DFT results

## Ge$_3$Sn (C2/m)
PET-OMat-S (machine-learned potential) results
average volume per atom: 27.1 Å3/atom